Simulation summary

r2SCAN+rVV10 with HSE06 band edges run on Pnma SrCO3(100) on Pnma Ca2Ge(100) finished: barrier height for holes going from the film to the substrate = -5.41 eV, barrier height for electrons going from the substrate to the film = 0.301 eV
r2SCAN+rVV10 with HSE06 band edges run on cubic CaTe(100) on a trigonal CaMg₂N₂(0001) substrate finished: barrier height for holes going from the film to the substrate = 0.0972 eV, barrier height for electrons going from the substrate to the film = -1.18 eV
r2SCAN+rVV10 with HSE06 band edges run on orthorhombic YF₃(010) on a tetragonal GeO₂(110) substrate finished: barrier height for holes going from the film to the substrate = -2.63 eV, barrier height for electrons going from the substrate to the film = 3.94 eV
r2SCAN+rVV10 with HSE06 band edges run on C2/c Y2SiO5(20-1) on C2/c Y2GeO5(20-1) finished: barrier height for holes going from the film to the substrate = -0.151 eV, barrier height for electrons going from the substrate to the film = 0.547 eV
r2SCAN+rVV10 with HSE06 band edges run on R3m InSe(0001) on F-43m CdS(111)B, fit 2 finished: barrier height for holes going from the film to the substrate = -0.0144 eV, barrier height for electrons going from the substrate to the film = -1.00 eV
r2SCAN+rVV10 with HSE06 band edges run on P42/mnm MgF2(110) on F-43m LiAlGe(110) finished: barrier height for holes going from the film to the substrate = -7.56 eV, barrier height for electrons going from the substrate to the film = 1.75 eV
r2SCAN+rVV10 with HSE06 band edges run on tetragonal Zr₃GeO₈(001) on a cubic K₂PtCl₆(100) substrate finished: barrier height for holes going from the film to the substrate = -1.30 eV, barrier height for electrons going from the substrate to the film = 1.49 eV
r2SCAN+rVV10 with HSE06 band edges run on cubic ZnTe(100) on an orthorhombic Na₂PtO₂(001) substrate finished: barrier height for holes going from the film to the substrate = 0.178 eV, barrier height for electrons going from the substrate to the film = -0.977 eV
r2SCAN+rVV10 with HSE06 band edges run on cubic Mg₂Ge(110) on a cubic InAs(110) substrate finished: barrier height for holes going from the film to the substrate = 0.794 eV, barrier height for electrons going from the substrate to the film = 0.924 eV
r2SCAN+rVV10 with HSE06 band edges run on tetragonal BaAu₂O₄(110) on a cubic BaSnO₃(110) substrate finished: barrier height for holes going from the film to the substrate = 1.76 eV, barrier height for electrons going from the substrate to the film = 2.18 eV
r2SCAN+rVV10 with HSE06 band edges run on rhombohedral NaYS₂(101̄1) on an orthorhombic MoO₃(100) substrate finished: barrier height for holes going from the film to the substrate = 2.59 eV, barrier height for electrons going from the substrate to the film = 2.56 eV
r2SCAN+rVV10 with HSE06 band edges run on cubic La₂Zr₂O₇(110) on a tetragonal CsN₃(112) substrate finished: barrier height for holes going from the film to the substrate = -0.541 eV, barrier height for electrons going from the substrate to the film = -0.397 eV
r2SCAN+rVV10 with HSE06 band edges run on cubic ThO₂(111) on a tetragonal Ba₂ZnN₂(101) substrate finished: barrier height for holes going from the film to the substrate = -4.34 eV, barrier height for electrons going from the substrate to the film = 0.506 eV
r2SCAN+rVV10 with HSE06 band edges run on cubic GaAs(110) on a rhombohedral TlSbTe₂(101̄4) substrate, fit 3 finished: barrier height for holes going from the film to the substrate = -0.0494 eV, barrier height for electrons going from the substrate to the film = 1.15 eV
r2SCAN+rVV10 with HSE06 band edges run on orthorhombic PbZrO₃(100) on a cubic InSb(110) substrate finished: barrier height for holes going from the film to the substrate = -1.15 eV, barrier height for electrons going from the substrate to the film = 2.30 eV
r2SCAN+rVV10 with HSE06 band edges run on tetragonal Bi₂O₂Se(101) on a rhombohedral YOF(0001) substrate finished: barrier height for holes going from the film to the substrate = 2.87 eV, barrier height for electrons going from the substrate to the film = -2.84 eV